AlZr3 (Pm-3m), Zr-rich by 0.2 at.%
functional: r²SCAN + dilute-defect thermodynamics
remark: this method missed its lab check on diffusion in compounds; a lower path may exist
effective activation energy for divacancy-mediated diffusion at 300 °C (formation + migration): 5.77 eV

InRuSc2 (P4/mmm), crystal structure from r2SCAN
functional: r²SCAN + spin-orbit coupling
ballistic-limit conductance per cross-sectional area, current crossing the (001) plane: 0.473 ×10¹⁵ S/m²
ballistic-limit conductance per cross-sectional area, current crossing the (100) plane: 0.304 ×10¹⁵ S/m²
ballistic-limit conductance per cross-sectional area, current crossing the (110) plane: 0.341 ×10¹⁵ S/m²
ballistic-limit conductance per cross-sectional area, current crossing the (101) plane: 0.379 ×10¹⁵ S/m²
ballistic-limit conductance per cross-sectional area, current crossing the (111) plane: 0.380 ×10¹⁵ S/m²

two-atom system of uncharged O and Kr in free space, lowest electronic state found, relative to the separated-atom limit
functional: scalar-relativistic PBE0
remark: not checked against measurements
V(r = 2.8 Å): 0.027 eV

a-In–Ga–Zn–O with cation ratio In:Ga:Zn = 2:1:3, O vacancy holding one H (charge 0; as H on metal; the missing O was bonded to 3 In and 1 Zn; nearest metals In at 2.0 Å, In at 2.1 Å, Zn at 2.4 Å, Zn at 3.2 Å and Zn at 3.2 Å)
functional: HSE06 on r²SCAN geometries
remark: not checked against measurements; a learned potential made the glass; it may ionize in a larger cell; this form is never the stable one in HSE06
second-moment width √M_2 of the full In, Ga and H ESR hyperfine envelope: 342.1 mT
standard deviation of the full EPR spectrum due to In, Ga and H hyperfine splittings excluding the largest-contributing nucleus: 17.4 mT
spin-density participation ratio normalised to a cell of about 160 atoms: 0.050